DFT results

Al4OSi6Sr10 [Immm, no. 71] by r2SCAN => formation energy -0.72 eV per atom
barium zinc silicide Ba2ZnSi3 [Fmmm, no. 69] by r2SCAN => formation energy -0.50 eV per atom
potassium thallium tin bromide KTlSn2Br6 [R3, no. 146] by r²SCAN+rVV10 => formation energy -1.06 eV per atom
TiHSeCl [R3m] by r²SCAN+rVV10 => formation energy -1.23 eV per atom
Cs2KPaF8 [I-4m2] by r2SCAN => formation energy -3.63 eV per atom
calcium lanthanum nickel germanide CaLaNi4Ge2 [P-6m2, no. 187] by r2SCAN => formation energy -0.50 eV per atom
copper gallium telluride CuGa2Te4 [P-42m, no. 111] by r²SCAN+rVV10 => formation energy -0.28 eV per atom
yttrium platinum aluminum silicide Y2PtAl6Si4 [R-3m, no. 166] by r2SCAN => formation energy -0.58 eV per atom
LaAg12 [I4/mmm] by r2SCAN => formation energy -0.07 eV per atom
K3PmY2Te6 [C2/m] by r²SCAN+rVV10 => formation energy -1.67 eV per atom
lithium lanthanum palladium oxide LiLa4PdO8 [Cmmm, no. 65] by r2SCAN => formation energy -2.98 eV per atom
AgAu2Ga2MgY3 [Amm2, no. 38] by r2SCAN => formation energy -0.70 eV per atom
La-Au-Ga-Sn compound La2Au4GaSn3 [P-4m2, no. 115] by r2SCAN => formation energy -0.69 eV per atom
C5H6N4O5 [P21/c, no. 14] by r²SCAN+rVV10 => formation energy -0.21 eV per atom
Cd2O17P6 [P21/c, no. 14] by r2SCAN => formation energy -2.16 eV per atom
Ti6Fe5Ni [Cmmm] by r2SCAN => formation energy -0.24 eV per atom
Ti-Ni-Al compound TiNi15Al4 [P4/mmm, no. 123] by r2SCAN => formation energy -0.44 eV per atom
Y-Ni-Ir compound Y2NiIr [Amm2, no. 38] by r2SCAN => formation energy -0.65 eV per atom
Sc-Pd-Cu-Au compound ScPdCuAu [I-4m2, no. 119] by r2SCAN => formation energy -0.62 eV per atom
Pd-Cu-Ag compound Pd6Cu2Ag [Fmmm, no. 69] by r2SCAN => formation energy -0.04 eV per atom
SrSc2In9 [P4/mmm] by r2SCAN => formation energy -0.38 eV per atom
Y-Pt-Cu compound Y8PtCu2 [C2/m, no. 12] by r2SCAN => formation energy -0.32 eV per atom
sodium erbium magnesium chloride NaErMgCl6 [P-31c, no. 163] by r²SCAN+rVV10 => formation energy -2.43 eV per atom
C30H46 [P-1, no. 2] by r²SCAN+rVV10 => formation energy -0.14 eV per atom
TiPd2Zn3 [P4mm] by r2SCAN => formation energy -0.43 eV per atom
Pd6BiSb2 [P-62m] by r2SCAN => formation energy -0.32 eV per atom
Ti-Mo-Zn compound Ti3Mo2Zn [Cmmm, no. 65] by r2SCAN => formation energy -0.16 eV per atom
YbCuBi [P63/mmc] by r2SCAN => formation energy -0.54 eV per atom
CrPd15In4 [P4/mmm] by r2SCAN => formation energy -0.41 eV per atom
TlP15 [P-1] by r²SCAN+rVV10 => formation energy -0.02 eV per atom
KErIn2I6 [R3] by r²SCAN+rVV10 => formation energy -1.14 eV per atom
Fe3Li6MnO24P6 [P1, no. 1] by r²SCAN+U => formation energy -2.39 eV per atom